First-principles data

RhRuTi4 (P4/mmm, tetragonal)
functional: DFT (PBEsol)
electronic density of states near the Fermi level (within about 0.2 eV): 0.755 states/eV per atom

In2ZnCa2 (C2/m, monoclinic)
functional: vdW-DF-C09
electronic density of states near the Fermi level (within about 0.2 eV): 0.564 states/eV per atom

GaTi3 (I4/mmm, tetragonal)
functional: WC+SOC
electronic density of states near the Fermi level (within about 0.2 eV): 0.960 states/eV per atom
mean magnitude of the group velocity on the Fermi surface: 2.510 10⁵ m/s

Ag5Au2 (I4/mmm), +1% biaxial strain in the (100) plane
functional: r2SCAN meta-GGA
remark: doubtful: the k-mesh, or the interpolation on it, may be too coarse
electronic density of states near the Fermi level (within about 0.2 eV): 0.228 states/eV per atom